Simulation summary

rev-vdW-DF2 gives Ni(Me-amd)2 adsorbed on Ni-terminated δ-Ni2Si(100) (axes b < a < c) precovered with 6.4 CH3 per nm² (1.57 nm² cell, Me-amd: N,N'-dimethylacetamidinate) (remark: the surface itself rearranges; the layer rearranges into a higher form than its reference, and a lower one may exist) a nearest surface Si distance from adsorbate Ni of 2.27 Å, a shortest Ni-Ni bond length at the adsorbate/surface interface of 2.37 Å, a nearest surface Ni distance from adsorbate N of 1.95 Å, a longest Ni–N bond in the adsorbed species of 1.98 Å, a longest C–N bond in the adsorbed species of 1.46 Å and a C–C bond distance in the adsorbate of 1.51 Å.
rev-vdW-DF2 predicts that Ni(tmeda)Cl2 adsorbed on Ni/Si-terminated NiSi(010) (axes b < a < c) (tmeda: tetramethylethylenediamine) (remark: some starts fell apart, so it may be short-lived) has a nearest surface Si distance from adsorbate Ni of 2.40 Å, a nearest surface Ni distance from adsorbate Cl of 2.28 Å, a longest Ni–N bond in the adsorbed species of 2.31 Å, an internal C-N bond length of the adsorbate of 1.48 Å, a C–C bond distance in the adsorbate of 1.52 Å and a longest Ni–Cl bond in the adsorbed species of 2.23 Å.